Crystal & Case & Method & Remark & Result \\
\hline
a free-standing (001) film of 6 cation layers cut from polar orthorhombic (Pca21) Hf0.5Zr0.5O2 & polar axis c, Hf and Zr in alternate planes, 1×2 cell, with 1 × (OH⁻ added on the positive face and H⁺ added on the negative face) per 53 Å² cell & r2SCAN+rVV10 & not checked against measurements & mean Bader charge of the cations in cation layer 1 from the face the polarization points toward 2.61 e; mean Bader charge of the cations in cation layer 2 from the face the polarization points toward 2.66 e; mean Bader charge of the cations in cation layer 3 from the face the polarization points toward 2.66 e; mean Bader charge of the cations in cation layer 4 from the face the polarization points toward 2.68 e; mean Bader charge of the cations in cation layer 5 from the face the polarization points toward 2.67 e; mean Bader charge of the cations in cation layer 6 from the face the polarization points toward 2.60 e \\
a free-standing (110) film of 10 cation layers cut from rock salt (Fm-3m) MgO & 2×2 cell, with 2 HCl taken up on each face per 50 Å² cell & r2SCAN+rVV10 & not checked against measurements & average Bader charge on the cations of cation plane 1, counting inwards from the surface (mean of the two sides) 1.66 e; average Bader charge on the cations of cation plane 2, counting inwards from the surface (mean of the two sides) 1.67 e; average Bader charge on the cations of cation plane 3, counting inwards from the surface (mean of the two sides) 1.67 e; average Bader charge on the cations of cation plane 4, counting inwards from the surface (mean of the two sides) 1.67 e; average Bader charge on the cations of cation plane 5, counting inwards from the surface (mean of the two sides) 1.67 e \\
free-standing ZrO2 slab (parent phase: antipolar orthorhombic Pbca, orientation: (010), cation layers: 6) & Miller indices referred to a 10.1 × 5.3 × 5.1 Å cell, under -1.5% biaxial strain, clean surfaces & r2SCAN+rVV10 & not checked against measurements & average Bader charge on the cations of cation plane 1, counting inwards from the surface (mean of the two sides) 2.59 e; average Bader charge on the cations of cation plane 2, counting inwards from the surface (mean of the two sides) 2.67 e; average Bader charge on the cations of cation plane 3, counting inwards from the surface (mean of the two sides) 2.67 e \\
a free-standing (001) film of 4 cation layers cut from monoclinic (P21/c) HfO2 & with 2 H2O taken up on each face per 26 Å² cell & r2SCAN+rVV10 & not checked against measurements & average Bader charge on the cations of cation plane 1, counting inwards from the surface (mean of the two sides) 2.65 e; average Bader charge on the cations of cation plane 2, counting inwards from the surface (mean of the two sides) 2.65 e \\
2-cation-layer brookite TiO2(210) slab in vacuum & 9.2 x 5.4 x 5.1 Å reference cell for hkl, uncovered surfaces & r2SCAN+rVV10 & not checked against measurements & average Bader charge on the cations of cation plane 1, counting inwards from the surface (mean of the two sides) 2.29 e \\
(0001) slab in vacuum with 3 cation layers cleaved from bulk wurtzite AlN (space group P6_3mc) & 2×2 periodicity, ion pairs adsorbed at 3 per 33 Å², OH⁻ on the positive side and H⁺ on the negative side & r2SCAN+rVV10 & not checked against measurements & mean Bader charge of the cations in cation layer 1 from the face the polarization points toward 2.44 e; mean Bader charge of the cations in cation layer 2 from the face the polarization points toward 2.42 e; mean Bader charge of the cations in cation layer 3 from the face the polarization points toward 2.41 e \\